DFT results

SnV$_2$P$_4$O$_{14}$ (P1) | r2SCAN+U | μ$_{0M}$: 0.18 T